Calculated properties

Crystal & Method & Remark & Result \\
\hline
a-Fe75Ta16W9 & r²SCAN & a learned potential made the glass & harmonic specific heat at 100 K 0.167 kJ/(kg K); harmonic specific heat at 150 K 0.219 kJ/(kg K); harmonic specific heat at 200 K 0.244 kJ/(kg K); harmonic specific heat at 250 K 0.258 kJ/(kg K); harmonic specific heat at 300 K 0.266 kJ/(kg K); harmonic specific heat at 400 K 0.274 kJ/(kg K) \\
non-crystalline 51.5Al2O3–28.8HfO2–19.7SiO2 (mol%) & r2SCAN+rVV10 & a learned potential made the glass & harmonic specific heat at 500 K 0.675 kJ/(kg K); harmonic specific heat at 600 K 0.710 kJ/(kg K) \\
amorphous Nb47Bi24La15Zn14 oxide & r2SCAN+rVV10 & a learned potential made the glass & harmonic specific heat at 100 K 0.175 kJ/(kg K); harmonic specific heat at 150 K 0.247 kJ/(kg K); harmonic specific heat at 200 K 0.300 kJ/(kg K); harmonic specific heat at 250 K 0.339 kJ/(kg K); harmonic specific heat at 300 K 0.367 kJ/(kg K); harmonic specific heat at 400 K 0.403 kJ/(kg K) \\
amorphous C50H31Si19 at 1.668 g/cm³ & r2SCAN+rVV10 & a learned potential made the glass & harmonic specific heat at 100 K 0.284 kJ/(kg K); harmonic specific heat at 150 K 0.466 kJ/(kg K); harmonic specific heat at 200 K 0.637 kJ/(kg K); harmonic specific heat at 250 K 0.793 kJ/(kg K); harmonic specific heat at 300 K 0.934 kJ/(kg K); harmonic specific heat at 400 K 1.17 kJ/(kg K) \\
non-crystalline 90.1ZrO2–4.7Bi2O3–5.2TiO2 (mol%) & r2SCAN+rVV10 & a learned potential made the glass & harmonic specific heat at 100 K 0.169 kJ/(kg K); harmonic specific heat at 150 K 0.264 kJ/(kg K); harmonic specific heat at 200 K 0.338 kJ/(kg K); harmonic specific heat at 250 K 0.392 kJ/(kg K); harmonic specific heat at 300 K 0.431 kJ/(kg K); harmonic specific heat at 400 K 0.480 kJ/(kg K) \\
non-crystalline Ga29As21Ge11Se39 & r2SCAN+rVV10 & a learned potential made the glass & harmonic specific heat at 500 K 0.327 kJ/(kg K); harmonic specific heat at 600 K 0.329 kJ/(kg K) \\
non-crystalline 68Ga2O3–32In2O3 (mol%) & r2SCAN+rVV10 & a learned potential made the glass & harmonic specific heat at 500 K 0.514 kJ/(kg K); harmonic specific heat at 600 K 0.531 kJ/(kg K) \\
amorphous Al79Zr21 oxynitride with 25% N & r2SCAN+rVV10 & a learned potential made the glass & harmonic specific heat at 500 K 0.815 kJ/(kg K); harmonic specific heat at 600 K 0.855 kJ/(kg K) \\
amorphous C56H44 at 2.308 g/cm³ & r2SCAN+rVV10 & a learned potential made the glass; the glass is under strong stress & harmonic specific heat at 100 K 0.130 kJ/(kg K); harmonic specific heat at 150 K 0.285 kJ/(kg K); harmonic specific heat at 200 K 0.464 kJ/(kg K); harmonic specific heat at 250 K 0.658 kJ/(kg K); harmonic specific heat at 300 K 0.863 kJ/(kg K); harmonic specific heat at 400 K 1.26 kJ/(kg K) \\
non-crystalline 50.4In2O3–49.6ZnO (mol%) & r2SCAN+rVV10 & a learned potential made the glass & harmonic specific heat at 100 K 0.182 kJ/(kg K); harmonic specific heat at 150 K 0.261 kJ/(kg K); harmonic specific heat at 200 K 0.319 kJ/(kg K); harmonic specific heat at 250 K 0.361 kJ/(kg K); harmonic specific heat at 300 K 0.390 kJ/(kg K); harmonic specific heat at 400 K 0.426 kJ/(kg K) \\
a-Zr67Y33 & r²SCAN & a learned potential made the glass; some cells are partly ordered & harmonic specific heat at 100 K 0.214 kJ/(kg K); harmonic specific heat at 150 K 0.245 kJ/(kg K); harmonic specific heat at 200 K 0.257 kJ/(kg K); harmonic specific heat at 250 K 0.264 kJ/(kg K); harmonic specific heat at 300 K 0.267 kJ/(kg K); harmonic specific heat at 400 K 0.271 kJ/(kg K) \\
a-Zr41Ca27Hf23Cu9 & r²SCAN & a learned potential made the glass; the alloy has partly unmixed & harmonic specific heat at 100 K 0.201 kJ/(kg K); harmonic specific heat at 150 K 0.232 kJ/(kg K); harmonic specific heat at 200 K 0.244 kJ/(kg K); harmonic specific heat at 250 K 0.251 kJ/(kg K); harmonic specific heat at 300 K 0.254 kJ/(kg K); harmonic specific heat at 400 K 0.258 kJ/(kg K) \\
non-crystalline 75.8SiO2–16.8Al2O3–7.5B2O3 (mol%) & r2SCAN+rVV10 & a learned potential made the glass & harmonic specific heat at 100 K 0.270 kJ/(kg K); harmonic specific heat at 150 K 0.426 kJ/(kg K); harmonic specific heat at 200 K 0.558 kJ/(kg K); harmonic specific heat at 250 K 0.669 kJ/(kg K); harmonic specific heat at 300 K 0.763 kJ/(kg K); harmonic specific heat at 400 K 0.905 kJ/(kg K) \\
non-crystalline 48.6Al2O3–23.9B2O3–11Na2O–16.5SiO2 (mol%) & r2SCAN+rVV10 & a learned potential made the glass & harmonic specific heat at 500 K 1.07 kJ/(kg K); harmonic specific heat at 600 K 1.13 kJ/(kg K) \\
non-crystalline 29.8Y2O3–47.3HfO2–22.9Al2O3 (mol%) & r2SCAN+rVV10 & a learned potential made the glass & harmonic specific heat at 100 K 0.156 kJ/(kg K); harmonic specific heat at 150 K 0.240 kJ/(kg K); harmonic specific heat at 200 K 0.307 kJ/(kg K); harmonic specific heat at 250 K 0.358 kJ/(kg K); harmonic specific heat at 300 K 0.395 kJ/(kg K); harmonic specific heat at 400 K 0.443 kJ/(kg K) \\
non-crystalline Ge23As9Se68 & r2SCAN+rVV10 & a learned potential made the glass & harmonic specific heat at 100 K 0.218 kJ/(kg K); harmonic specific heat at 150 K 0.262 kJ/(kg K); harmonic specific heat at 200 K 0.285 kJ/(kg K); harmonic specific heat at 250 K 0.298 kJ/(kg K); harmonic specific heat at 300 K 0.305 kJ/(kg K); harmonic specific heat at 400 K 0.313 kJ/(kg K) \\
amorphous Fe62B26Co12 & r²SCAN & a learned potential made the glass & harmonic specific heat at 500 K 0.523 kJ/(kg K); harmonic specific heat at 600 K 0.533 kJ/(kg K) \\
amorphous Al72Ti15Te13 oxide & r2SCAN+rVV10 & a learned potential made the glass & harmonic specific heat at 100 K 0.208 kJ/(kg K); harmonic specific heat at 150 K 0.348 kJ/(kg K); harmonic specific heat at 200 K 0.469 kJ/(kg K); harmonic specific heat at 250 K 0.566 kJ/(kg K); harmonic specific heat at 300 K 0.642 kJ/(kg K); harmonic specific heat at 400 K 0.744 kJ/(kg K) \\
non-crystalline 55.6PbO–11.1Bi2O3–11.1BaO–22.2TeO2 (mol%) & r2SCAN+rVV10 & a learned potential made the glass & harmonic specific heat at 500 K 0.261 kJ/(kg K); harmonic specific heat at 600 K 0.266 kJ/(kg K) \\
non-crystalline 40.8La2O3–59.2BaO (mol%) & r2SCAN+rVV10 & a learned potential made the glass & harmonic specific heat at 100 K 0.186 kJ/(kg K); harmonic specific heat at 150 K 0.246 kJ/(kg K); harmonic specific heat at 200 K 0.282 kJ/(kg K); harmonic specific heat at 250 K 0.305 kJ/(kg K); harmonic specific heat at 300 K 0.319 kJ/(kg K); harmonic specific heat at 400 K 0.335 kJ/(kg K) \\
non-crystalline 66.7SiO2–30B2O3–3.3P2O5 (mol%) & r2SCAN+rVV10 & a learned potential made the glass; the cells have voids & harmonic specific heat at 100 K 0.293 kJ/(kg K); harmonic specific heat at 150 K 0.441 kJ/(kg K); harmonic specific heat at 200 K 0.571 kJ/(kg K); harmonic specific heat at 250 K 0.684 kJ/(kg K); harmonic specific heat at 300 K 0.783 kJ/(kg K); harmonic specific heat at 400 K 0.941 kJ/(kg K) \\
non-crystalline 17.6In2O3–34.1ZnO–31.8SnO2–16.5GeO2 (mol%) & r2SCAN+rVV10 & a learned potential made the glass & harmonic specific heat at 500 K 0.475 kJ/(kg K); harmonic specific heat at 600 K 0.490 kJ/(kg K) \\
amorphous In54Sn30Zn16 oxide & r2SCAN+rVV10 & a learned potential made the glass & harmonic specific heat at 100 K 0.169 kJ/(kg K); harmonic specific heat at 150 K 0.245 kJ/(kg K); harmonic specific heat at 200 K 0.304 kJ/(kg K); harmonic specific heat at 250 K 0.346 kJ/(kg K); harmonic specific heat at 300 K 0.377 kJ/(kg K); harmonic specific heat at 400 K 0.415 kJ/(kg K) \\
non-crystalline Ge19Te81 & r2SCAN+rVV10 & a learned potential made the glass & harmonic specific heat at 500 K 0.211 kJ/(kg K); harmonic specific heat at 600 K 0.211 kJ/(kg K) \\